According to r2SCAN meta-GGA, Ta4UN5 in P6_3/mmc has a density of 15.16 g/cm³, a cohesive energy of 7.46 eV/atom and a states at Fermi level of 0.386 per eV per atom.

At the DFT (PBE) level, NiDyGe in Pnma shows a density of 9.11 g/cm³, an energy above competing phases of -41 meV/atom and a states at Fermi level of 0.61 per eV per atom.

At the r²SCAN+U level, PdMnRb2F6 in Fm-3m shows a density of 4.70 g/cm³.

At the r2SCAN meta-GGA level, Cu2SiO4 in I-42m shows a density of 4.56 g/cm³, an energy above competing phases of 110 meV/atom and a cohesive energy of 5.02 eV/atom.

According to r2SCAN meta-GGA, Al4HfC4 in P-3m1 has a density of 5.28 g/cm³, an energy above competing phases of 15 meV/atom, a cohesive energy of 6.09 eV/atom and a states at Fermi level of 0.035 per eV per atom.

According to r²SCAN+U, FeMnAsO6 in P-42_1m has a density of 5.42 g/cm³.

According to r2SCAN meta-GGA, Pd2CuAuBe in P4/nmm has a density of 12.11 g/cm³, a cohesive energy of 4.19 eV/atom and a states at Fermi level of 0.26 per eV per atom.

According to r2SCAN meta-GGA, ZrTi3Ni12 in R-3m has a density of 8.30 g/cm³, an energy above competing phases of 14 meV/atom, a cohesive energy of 5.17 eV/atom and a states at Fermi level of 0.25 per eV per atom.

At the r²SCAN+rVV10 level, HgReCl6 in P-31c shows a density of 4.81 g/cm³, an energy above competing phases of -16 meV/atom and a cohesive energy of 2.97 eV/atom.

According to r2SCAN meta-GGA, BaLi2Si2 in I4/mmm has a density of 3.08 g/cm³, an energy above competing phases of 78 meV/atom, a cohesive energy of 3.25 eV/atom and a states at Fermi level of 0.51 per eV per atom.

According to r2SCAN meta-GGA, MgKAs in P4/nmm has a density of 2.87 g/cm³ and an energy above competing phases of -123 meV/atom.

At the r2SCAN meta-GGA level, Zn2Ba in C2/m shows a density of 5.57 g/cm³, an energy above competing phases of 18 meV/atom, a cohesive energy of 1.87 eV/atom and a states at Fermi level of 0.54 per eV per atom.

At the r2SCAN meta-GGA level, ordered BiTe0.5S0.5 in P3m1 shows a density of 7.39 g/cm³, an energy above competing phases of 19 meV/atom, a cohesive energy of 2.72 eV/atom and a states at Fermi level of 0.04 per eV per atom. As measured, BiTe0.5S0.5 (ingodite, P-3m1) has a density of 7.88 g/cm³ (calculated from X-ray cell).

At the r2SCAN meta-GGA level, Lu2Pt2Sn in P42/mnm (no spin) shows a density of 13.72 g/cm³, a cohesive energy of 5.85 eV/atom and a states at Fermi level of 0.42 per eV per atom.

At the r2SCAN meta-GGA level, AlCdAu in P4/nmm shows a density of 9.15 g/cm³, an energy above competing phases of 15 meV/atom, a cohesive energy of 3.02 eV/atom and a states at Fermi level of 0.34 per eV per atom.

According to r²SCAN+U, CoF4 in R-3 has a density of 3.45 g/cm³ and an energy above competing phases of 25 meV/atom.

According to DFT (PBE), SbSI in Pnma has a density of 4.55 g/cm³, an energy above competing phases of -15 meV/atom and a cohesive energy of 2.68 eV/atom. Experimentally, SbSI (Pnma) has a density of 5.33 g/cm³ (308 K, X-ray).

According to r²SCAN+D4, VBrOF6 in P-1 has a density of 3.23 g/cm³ and an energy above competing phases of 89 meV/atom.

At the r²SCAN+U level, TiAg2F8 in P-1 shows a density of 3.61 g/cm³.

According to r²SCAN+rVV10, Rb2PoBr6 in P4_2/m has a density of 3.87 g/cm³ and a cohesive energy of 2.65 eV/atom.

At the DFT (PBE) level, CoP2 in P2_1/c shows a density of 5.11 g/cm³, an energy above competing phases of -12 meV/atom and a cohesive energy of 4.56 eV/atom. Measurements on it find a density of 5.08 g/cm³ (monoclinic, 300 K).

At the r2SCAN meta-GGA level, rock-salt LaN in Fm-3m shows a density of 6.80 g/cm³ and a cohesive energy of 5.88 eV/atom. Experimentally, LaN (Fm-3m) has a density of 6.73 g/cm³ and a cohesive energy of 6.244 eV per atom (heats of formation).

According to r2SCAN meta-GGA, palmierite-type V2Sr3O8 has a density of 4.48 g/cm³, an energy above competing phases of -90 meV/atom and a cohesive energy of 6.01 eV/atom.

According to r2SCAN meta-GGA, Na2SrMgP2O8 in P2_1/c has a density of 3.57 g/cm³, an energy above competing phases of -26 meV/atom and a cohesive energy of 5.32 eV/atom.